Calculated properties

tetragonal dititanium nitride (space group P4<sub>2</sub>/mnm), nickel diffusion by exchange with a vacancy, substitutional on the Ti site, paired with V_Ti
functional: DFT-r2SCAN
remark: this method missed its lab check
extrinsic diffusion activation energy (fixed vacancy concentration): 1.84 eV

Cl-covered Mo(110) at a coverage of 4.8 Cl atoms/nm², starting from the clean surface, 0.84 nm^2 surface supercell
functional: rev-vdW-DF2//r2SCAN+rVV10
remark: r2SCAN+rVV10 missed its lab check on level shifts
vacuum level relative to the Fermi level: 4.66 eV
ΔΦ relative to the unmodified surface: -0.12 eV

Ge(001)-2×1 surface without adsorbates, band of the Si-H stretch of SiH3 bonded to Si (the lower in wavenumber of 2 such; one mode per cell) at the reacting site after the step Si2H6(g) → Si2H5* + H* (at neighbouring atoms of two dimers in one row (bare Ge and bare Ge)), supercell cross-section 2.6 nm²
functional: rev-vdW-DF2
remark: the product may have lower forms
mean internuclear distance r of the bonds taking part in the stretch: 1.508 angstrom

amorphous indium gallium zinc oxide with an atomic ratio of In:Ga:Zn = 10:1:1, O atom (bonded to 3 In; to 3 In and 1 Zn without the defect; 4.00 Å from the defect) at interstitial H (charge +1; as a hydroxyl; nearest metals Ga at 2.4 Å, In at 2.6 Å, In at 2.9 Å, In at 3.1 Å and In at 3.3 Å)
functional: DFT-r2SCAN
remark: not checked against measurements; a learned potential made the glass; includes a lasting rearrangement of the glass; without the cell's charged background, about 0.2 eV higher per unit of positive charge; with the core hole its sign may differ
initial-state ΔBE(O 1s) vs. the O mean in the defect-free film: -0.46 eV
change in the atom's initial-state O 1s binding energy on introducing the defect: 0.06 eV

HfZrO4 (space group Pc), Ga on Hf's site next to a vacancy of O, polar orthorhombic phase, Hf and Zr in alternate (001) planes, charge -1, on the O site with 2 Hf at 2.04 to 2.14 Å and 1 Zr at 2.17 Å
functional: DFT-r2SCAN
O Bader charge (one atom, 3.0 Å from the defect center): -1.38 e
⟨q<sub>Bader</sub>⟩ over 2 O atoms at 3.2 Å from the defect centre: -1.33 e
O Bader charge (one atom, 3.3 Å from the defect center): -1.34 e
⟨q<sub>Bader</sub>⟩ over 2 O atoms at 3.4 Å from the defect centre: -1.33 e
Zr Bader charge (one atom, 3.5 Å from the defect center): 2.67 e
O Bader charge (one atom, 3.6 Å from the defect center): -1.29 e

cubic SrTiO3 (space group Pm-3m), interstitial Al, in the growth that favours it most, with chemical potentials relative to the elements of -0.56 eV for Al
functional: r2SCAN with HSE06 band edges
remark: a lower state may be missing; not checked against measurements
formation energy E<sub>f</sub> of the defect with charge +3 for a Fermi level at the top of the valence band: -5.71 eV
defect formation energy with E<sub>F</sub> halfway between the VBM and CBM: -0.71 eV

gallium(III) nitride, silicon substituting for nitrogen (SiN), in the q = -1 charge state
functional: DFT-HSE06
distance between Si and its 3 nearest Ga neighbours: 2.17 angstrom
Si–Ga bond-stretching force constant (3 nearest Ga neighbours): 15.7 eV/Å²
interatomic distance r(Si–Ga) to the 4th closest Ga atom: 2.20 angstrom
spring constant along the line from silicon to the 4th closest gallium atom: 14.2 eV/Å²

Ru + Tl system (two neutral atoms in free space), lowest potential curve found, separated-atom asymptote set to zero
functional: scalar-relativistic LDA
remark: not checked against measurements
E<sub>int</sub> at R = 0.4 Å: 8005.6 eV
E<sub>int</sub> at R = 0.45 Å: 5580.0 eV
E<sub>int</sub> at R = 0.5 Å: 3999.9 eV
E<sub>int</sub> at R = 0.6 Å: 2206.2 eV
E<sub>int</sub> at R = 0.7 Å: 1274.9 eV
E<sub>int</sub> at R = 0.8 Å: 749.4 eV

gas-phase reaction W(NtBu)2(NMe2)2 + H2O → W(NtBu)2(NMe2)(OH) + HNMe2
functional: r2SCAN-D4//PBE0-D3(BJ)
remark: not checked against measurements
ΔH<sub>rxn</sub> at 298 K: -18.2 kJ/mol

gaseous YBr2, name: yttrium dibromide
functional: binary-encounter-Bethe (BEB) theory on Hartree-Fock orbitals with an ωB97M-V threshold
remark: not checked against measurements; Hartree-Fock's electronic state may differ from DFT's
Maxwellian-averaged ionization rate coefficient at an electron temperature of 2 eV: 1.3e-15 m³/s
Maxwellian-averaged ionization rate coefficient at an electron temperature of 3 eV: 6.6e-15 m³/s
Maxwellian-averaged ionization rate coefficient at an electron temperature of 5 eV: 3.1e-14 m³/s
Maxwellian-averaged ionization rate coefficient at an electron temperature of 10 eV: 1.2e-13 m³/s

non-crystalline HfO<sub>2</sub> with 6.7 surface OH groups per square nanometer, reaction O-H* + Hf(MeCp)2Me(OMe) → O-Hf(MeCp)2Me* + MeOH (Hf(MeCp)2Me(OMe) = methoxo(methyl)bis(methylcyclopentadienyl)hafnium) at a full inhibitor layer of acetylacetone (enol) (bound by Hacac + OH* → C5H7O2* + H2O; 3.3 per nm²), in-plane cell area 1.19 nm², pressure of the gas 10 Pa
functional: transition-state theory on ωB97M-V//r2SCAN+rVV10
remark: not checked against measurements; a higher saddle may lie on the way; a lower path may exist; a spectator ligand has slipped on or left its metal; a surface atom is drawn up, over an unknown barrier; an unconfirmed saddle; one patch of a glass that a learned potential made; with estimated vibrations
base-10 logarithm of the per-site net rate in s⁻¹ at 150 °C, assuming no competing reactions: -37.3
base-10 logarithm of the per-site net rate in s⁻¹ at 250 °C, assuming no competing reactions: -30.9
base-10 logarithm of the per-site net rate in s⁻¹ at 350 °C, assuming no competing reactions: -26.6

cubic aluminum (space group Fm-3m), hop of a single Zn impurity into an adjacent Al vacancy, migration path of 2.83 Å, initial-to-final site vector (0, 0.5, 0.5) in crystal coordinates
functional: RPBE
remark: not checked against measurements
activation barrier for the jump: 0.32 eV

Sb + W system (two neutral atoms in free space), tungsten projectile, antimony target at rest, energies in the laboratory system, classical scattering by the repulsive branch of the lowest state identified
functional: scalar-relativistic r2SCAN
remark: not checked against measurements
stopping cross section due to elastic nuclear collisions at 251 eV: 684 eV Å²
stopping cross section due to elastic nuclear collisions at 753 eV: 1320 eV Å²
stopping cross section due to elastic nuclear collisions at 2510 eV: 2510 eV Å²
stopping cross section due to elastic nuclear collisions at 7530 eV: 4250 eV Å²

monoclinic gallium(III) oxide, complex formed by aluminum substituting for gallium and an oxygen self-interstitial (Al<sub>Ga</sub>–O<sub>i</sub>), Ga site (6 × O, 1.94–2.08 Å), q = -2
functional: DFT-r2SCAN
remark: such values missed their lab check, which had only other elements
defect-induced change in the 2p binding energy of one gallium atom 1.7 Å from the center of the defect (initial-state model, relative to the perfect crystal): -0.70 eV
defect-induced change in the 2p binding energy of one gallium atom 2.0 Å from the center of the defect (initial-state model, relative to the perfect crystal): -1.03 eV
defect-induced change in the 2p binding energy of one gallium atom 2.9 Å from the center of the defect (initial-state model, relative to the perfect crystal): -0.72 eV
defect-induced change in the 2p binding energy of one gallium atom 3.6 Å from the center of the defect (initial-state model, relative to the perfect crystal): -0.99 eV

orthorhombic Pca2₁ ZrO<sub>2</sub>, (001) thin film, -1% biaxial misfit strain, collective polarization reversal passing through the tetragonal structure
functional: r2SCAN+rVV10
remark: this method missed its lab check; real films switch at far lower fields
intrinsic E<sub>c</sub> from the steepest slope of the path (forward): 11.5 MV/cm
backward intrinsic coercive field (maximum-slope estimate from the switching path): 11.2 MV/cm

amorphous indium gallium zinc oxide with an atomic ratio of In:Ga:Zn = 5:1:6, O atom (neighbours Zn at 1.96 Å (which has 4 O), Zn at 2.06 Å (5 O), Zn at 2.10 Å (5 O), In at 2.15 Å (6 O)), quenched, defect-free, sample ID 1, 1 eV broadening applied, energy calibrant: measured ZnO peak
functional: r2SCAN with a full core hole
remark: not checked against measurements; a learned potential made the glass
O K-edge XAS peak cross-section (1st of 2 peaks): 0.91 Mb
σ<sub>abs</sub> at O K-edge peak 2 of 2: 0.87 Mb